Calculated properties

hybrid DFT (HSE06) run on Li2YBiS4 (P2/m) finished: calculated energy band gap = 2.64 eV
r2SCAN+U run on ZnNiSnO(PO4)2 (Pnma) finished: calculated energy band gap = 3.17 eV
hybrid DFT (HSE06) run on Cd2Fe(PO4)2 (P-1) finished: calculated energy band gap = 3.23 eV
hybrid DFT (HSE06) run on Rh5SnP (P4/mmm) finished: calculated energy band gap = 0.00 eV
hybrid DFT (HSE06) run on K2Ni(CO3)2·4H2O (P21/c) finished: calculated energy band gap = 5.82 eV
hybrid DFT (HSE06) run on Na2AgInBr6 (R3) finished: calculated energy band gap = 2.60 eV
r2SCAN+rVV10 run on AuGa2Te4 (P-42m) finished: calculated energy band gap = 0.00 eV
hybrid DFT (HSE06) run on K2LiCaBr5 (Cmc21) finished: calculated energy band gap = 5.67 eV
hybrid DFT (HSE06) run on Cs3BeCl5 (I4/mcm) finished: calculated energy band gap = 6.70 eV
hybrid DFT (HSE06) run on monoclinic LuOF finished: calculated energy band gap = 6.44 eV
hybrid DFT (HSE06) run on NiIrO4 (Cmmm) finished: calculated energy band gap = 0.75 eV
DFT (r2SCAN) run on Au5AlBi (P4/mmm) finished: calculated energy band gap = 0.00 eV
DFT (r2SCAN) run on NaFeVTe3 (P21/m) finished: calculated energy band gap = 0.00 eV
hybrid DFT (HSE06) run on Li6CrF12 (R-3) finished: calculated energy band gap = 1.34 eV
hybrid DFT (HSE06) run on NiCu4Sn (Pmmn) finished: calculated energy band gap = 0.00 eV
hybrid DFT (HSE06) run on SrCa7Mn7TiO23 (P1) finished: calculated energy band gap = 0.00 eV